Simulation summary

Br incorporated on the C sublattice in 3C-SiC (space group F-43m, No. 216) (charge +3, no free-carrier scattering, 1e20 defects/cm³) was studied in HSE06 (partly with r2SCAN force constants) + T-matrix and Boltzmann transport (remark: the same calculation in r2SCAN missed its lab check on dopants that give free carriers; from a small supercell, whose images affect the defect strongly), where its mean phonon-defect scattering rate from the mass change alone (2 THz) equals 0.45 ns⁻¹, its mean phonon-defect scattering rate from the mass change alone (3 THz) equals 3.1 ns⁻¹, its mean phonon-defect scattering rate from the mass change alone (4 THz) equals 16 ns⁻¹, its mean phonon-defect scattering rate from the mass change alone (6 THz) equals 250 ns⁻¹, its mean phonon-defect scattering rate from the mass change alone (8 THz) equals 110 ns⁻¹ and its mean phonon-defect scattering rate from the mass change alone (12 THz) equals 61 ns⁻¹. Zr incorporated on the Al sublattice in B3 AlAs (charge +1, no free-carrier scattering, 1e20 defects/cm³) was studied in PBEsol (partly with r2SCAN force constants) + T-matrix and Boltzmann transport (remark: the same calculation in r2SCAN missed its lab check on dopants that give free carriers), where its mean phonon-defect scattering rate from the mass change alone (0.5 THz) equals 0.015 ns⁻¹, its mean phonon-defect scattering rate from the mass change alone (1 THz) equals 0.33 ns⁻¹, its mean phonon-defect scattering rate from the mass change alone (1.5 THz) equals 3.3 ns⁻¹, its mean phonon-defect scattering rate from the mass change alone (2 THz) equals 33 ns⁻¹, its mean phonon-defect scattering rate from the mass change alone (3 THz) equals 22 ns⁻¹ and its mean phonon-defect scattering rate from the mass change alone (4 THz) equals 18 ns⁻¹. Within HSE06 (partly with r2SCAN force constants) + T-matrix and Boltzmann transport, B incorporated on the Zn sublattice in wurtzite ZnO (charge +1, no free-carrier scattering, 1e20 defects/cm³) (remark: the same calculation in r2SCAN missed its lab check on dopants that give free carriers) is found to have a mean phonon-defect scattering rate from the mass change alone (1.5 THz) of 0.47 ns⁻¹, a mean phonon-defect scattering rate from the mass change alone (2 THz) of 1.4 ns⁻¹, a mean phonon-defect scattering rate from the mass change alone (3 THz) of 8.3 ns⁻¹ and a mean phonon-defect scattering rate from the mass change alone (4 THz) of 28 ns⁻¹. Within r2SCAN + T-matrix and Boltzmann transport, Si incorporated on the P sublattice in zinc-blende InP (charge -1, no free-carrier scattering, 1e20 defects/cm³) (remark: this method missed its lab check on dopants that give free carriers; the change in the bonds probably reaches beyond the atoms calculated) is found to have a mean phonon-defect scattering rate from the mass change alone (0.5 THz) of 3.2e-05 ns⁻¹, a mean phonon-defect scattering rate from the mass change alone (1 THz) of 0.00065 ns⁻¹, a mean phonon-defect scattering rate from the mass change alone (1.5 THz) of 0.0058 ns⁻¹, a mean phonon-defect scattering rate from the mass change alone (2 THz) of 0.028 ns⁻¹ and a mean phonon-defect scattering rate from the mass change alone (3 THz) of 0.018 ns⁻¹. Within PBEsol (partly with r2SCAN force constants) + T-matrix and Boltzmann transport, a Ta substitutional in diamond cubic Si (space group Fd-3m, No. 227) (charge +1, Ta relaxed off the site, no free-carrier scattering, 1e20 defects/cm³) (remark: the same calculation in r2SCAN missed its lab check on dopants that give free carriers; from a small supercell, whose images affect the defect strongly) is found to have a mean phonon-defect scattering rate from the mass change alone (1 THz) of 1.4 ns⁻¹, a mean phonon-defect scattering rate from the mass change alone (1.5 THz) of 14 ns⁻¹, a mean phonon-defect scattering rate from the mass change alone (2 THz) of 220 ns⁻¹, a mean phonon-defect scattering rate from the mass change alone (3 THz) of 82 ns⁻¹, a mean phonon-defect scattering rate from the mass change alone (4 THz) of 50 ns⁻¹ and a mean phonon-defect scattering rate from the mass change alone (6 THz) of 59 ns⁻¹. Within r2SCAN + T-matrix and Boltzmann transport, Mg incorporated on the Si sublattice in β-Si3N4 (charge -2, no free-carrier scattering, 1e20 defects/cm³) (remark: this method missed its lab check on dopants that give free carriers; this method makes the pure crystal's conductivity far too high) is found to have a mean phonon-defect scattering rate from the mass change alone (2 THz) of 0.0023 ns⁻¹, a mean phonon-defect scattering rate from the mass change alone (3 THz) of 0.016 ns⁻¹, a mean phonon-defect scattering rate from the mass change alone (4 THz) of 0.039 ns⁻¹, a mean phonon-defect scattering rate from the mass change alone (6 THz) of 0.25 ns⁻¹, a mean phonon-defect scattering rate from the mass change alone (8 THz) of 0.95 ns⁻¹ and a mean phonon-defect scattering rate from the mass change alone (12 THz) of 1.4 ns⁻¹. Ru on Ga's site in wurtzite GaN (space group P63mc) (charge +1, no free-carrier scattering, 1e20 defects/cm³) was studied in HSE06 (partly with r2SCAN force constants) + T-matrix and Boltzmann transport (remark: the same calculation in r2SCAN missed its lab check on dopants that give free carriers; from a small supercell, whose images affect the defect strongly), where its mean phonon-defect scattering rate from the mass change alone (1 THz) equals 0.0091 ns⁻¹, its mean phonon-defect scattering rate from the mass change alone (1.5 THz) equals 0.050 ns⁻¹, its mean phonon-defect scattering rate from the mass change alone (2 THz) equals 0.18 ns⁻¹, its mean phonon-defect scattering rate from the mass change alone (3 THz) equals 1.4 ns⁻¹, its mean phonon-defect scattering rate from the mass change alone (4 THz) equals 12 ns⁻¹ and its mean phonon-defect scattering rate from the mass change alone (6 THz) equals 14 ns⁻¹. Ru incorporated on the Si sublattice in zinc-blende GeSi (ordered model, neutral, 1e20 defects/cm³) was studied in r2SCAN + T-matrix and Boltzmann transport (remark: this method missed its lab check; the real, disordered material conducts heat much less well), where its mean phonon-defect scattering rate from the mass change alone (0.5 THz) equals 0.010 ns⁻¹, its mean phonon-defect scattering rate from the mass change alone (1 THz) equals 0.19 ns⁻¹, its mean phonon-defect scattering rate from the mass change alone (1.5 THz) equals 1.4 ns⁻¹, its mean phonon-defect scattering rate from the mass change alone (2 THz) equals 9.1 ns⁻¹, its mean phonon-defect scattering rate from the mass change alone (3 THz) equals 44 ns⁻¹ and its mean phonon-defect scattering rate from the mass change alone (4 THz) equals 20 ns⁻¹. A N substitutional in C (space group Fd-3m, No. 227) (charge +1, no free-carrier scattering, 1e20 defects/cm³) was studied in PBEsol (partly with r2SCAN force constants) + T-matrix and Boltzmann transport (remark: the same calculation in r2SCAN missed its lab check on dopants that give free carriers), where its mean phonon-defect scattering rate from the mass change alone (4 THz) equals 0.0013 ns⁻¹, its mean phonon-defect scattering rate from the mass change alone (6 THz) equals 0.0067 ns⁻¹, its mean phonon-defect scattering rate from the mass change alone (8 THz) equals 0.023 ns⁻¹, its mean phonon-defect scattering rate from the mass change alone (12 THz) equals 0.16 ns⁻¹, its mean phonon-defect scattering rate from the mass change alone (16 THz) equals 0.94 ns⁻¹ and its mean phonon-defect scattering rate from the mass change alone (24 THz) equals 2.6 ns⁻¹. Within HSE06 (partly with r2SCAN force constants) + T-matrix and Boltzmann transport, Er on Zn's site in ZnInGaO4 (space group R3m) (ordered model, charge +1, no free-carrier scattering, 1e20 defects/cm³) (remark: the same calculation in r2SCAN missed its lab check on dopants that give free carriers; the real, disordered material conducts heat much less well) is found to have a mean phonon-defect scattering rate from the mass change alone (0.5 THz) of 0.012 ns⁻¹, a mean phonon-defect scattering rate from the mass change alone (1 THz) of 0.24 ns⁻¹, a mean phonon-defect scattering rate from the mass change alone (1.5 THz) of 1.9 ns⁻¹, a mean phonon-defect scattering rate from the mass change alone (2 THz) of 16 ns⁻¹, a mean phonon-defect scattering rate from the mass change alone (3 THz) of 40 ns⁻¹ and a mean phonon-defect scattering rate from the mass change alone (4 THz) of 46 ns⁻¹. Si incorporated on the N sublattice in wurtzite AlN (charge -1, no free-carrier scattering, 1e20 defects/cm³) was studied in r2SCAN + T-matrix and Boltzmann transport (remark: this method missed its lab check on dopants that give free carriers; the change in the bonds probably reaches beyond the atoms calculated), where its mean phonon-defect scattering rate from the mass change alone (2 THz) equals 0.031 ns⁻¹, its mean phonon-defect scattering rate from the mass change alone (3 THz) equals 0.17 ns⁻¹, its mean phonon-defect scattering rate from the mass change alone (4 THz) equals 0.58 ns⁻¹, its mean phonon-defect scattering rate from the mass change alone (6 THz) equals 4.3 ns⁻¹, its mean phonon-defect scattering rate from the mass change alone (8 THz) equals 15 ns⁻¹ and its mean phonon-defect scattering rate from the mass change alone (12 THz) equals 8.7 ns⁻¹. Within r2SCAN + T-matrix and Boltzmann transport, Er incorporated on the Ga sublattice in monoclinic Ga2O3 (octahedral Ga site, neutral, 1e20 defects/cm³) (remark: this method missed its lab check) is found to have a mean phonon-defect scattering rate from the mass change alone (1.5 THz) of 1.2 ns⁻¹, a mean phonon-defect scattering rate from the mass change alone (2 THz) of 6.2 ns⁻¹, a mean phonon-defect scattering rate from the mass change alone (3 THz) of 63 ns⁻¹, a mean phonon-defect scattering rate from the mass change alone (4 THz) of 51 ns⁻¹ and a mean phonon-defect scattering rate from the mass change alone (6 THz) of 24 ns⁻¹. Within r2SCAN + T-matrix and Boltzmann transport, B incorporated on the As sublattice in ZB InAs (charge -2, no free-carrier scattering, 1e20 defects/cm³) (remark: this method missed its lab check on dopants that give free carriers; the host's gap nearly or wholly closes in this functional) is found to have a mean phonon-defect scattering rate from the mass change alone (0.5 THz) of 0.019 ns⁻¹, a mean phonon-defect scattering rate from the mass change alone (1 THz) of 0.39 ns⁻¹, a mean phonon-defect scattering rate from the mass change alone (1.5 THz) of 4.2 ns⁻¹ and a mean phonon-defect scattering rate from the mass change alone (2 THz) of 8.8 ns⁻¹. P incorporated on the As sublattice in c-BAs (neutral, 1e20 defects/cm³) was studied in PBEsol (partly with r2SCAN force constants) + T-matrix and Boltzmann transport (remark: the same calculation in r2SCAN missed its lab check), where its mean phonon-defect scattering rate from the mass change alone (1.5 THz) equals 0.081 ns⁻¹, its mean phonon-defect scattering rate from the mass change alone (2 THz) equals 0.26 ns⁻¹, its mean phonon-defect scattering rate from the mass change alone (3 THz) equals 1.4 ns⁻¹, its mean phonon-defect scattering rate from the mass change alone (4 THz) equals 5.9 ns⁻¹, its mean phonon-defect scattering rate from the mass change alone (6 THz) equals 40 ns⁻¹ and its mean phonon-defect scattering rate from the mass change alone (8 THz) equals 45 ns⁻¹. N incorporated on the O sublattice in argutite (GeO2) (charge -1, no free-carrier scattering, 1e20 defects/cm³) was studied in PBEsol (partly with r2SCAN force constants) + T-matrix and Boltzmann transport (remark: the same calculation in r2SCAN missed its lab check on dopants that give free carriers), where its mean phonon-defect scattering rate from the mass change alone (1.5 THz) equals 0.00014 ns⁻¹, its mean phonon-defect scattering rate from the mass change alone (2 THz) equals 0.00043 ns⁻¹, its mean phonon-defect scattering rate from the mass change alone (3 THz) equals 0.0019 ns⁻¹, its mean phonon-defect scattering rate from the mass change alone (4 THz) equals 0.0053 ns⁻¹, its mean phonon-defect scattering rate from the mass change alone (6 THz) equals 0.083 ns⁻¹ and its mean phonon-defect scattering rate from the mass change alone (8 THz) equals 0.58 ns⁻¹. Within PBEsol (partly with r2SCAN force constants) + T-matrix and Boltzmann transport, Hf on Mg's site in MgO (space group Fm-3m) (charge +2, no free-carrier scattering, 1e20 defects/cm³) (remark: the same calculation in r2SCAN missed its lab check on dopants that give free carriers) is found to have a mean phonon-defect scattering rate from the mass change alone (2 THz) of 9.9 ns⁻¹, a mean phonon-defect scattering rate from the mass change alone (3 THz) of 400 ns⁻¹, a mean phonon-defect scattering rate from the mass change alone (4 THz) of 200 ns⁻¹, a mean phonon-defect scattering rate from the mass change alone (6 THz) of 46 ns⁻¹, a mean phonon-defect scattering rate from the mass change alone (8 THz) of 25 ns⁻¹ and a mean phonon-defect scattering rate from the mass change alone (12 THz) of 20 ns⁻¹.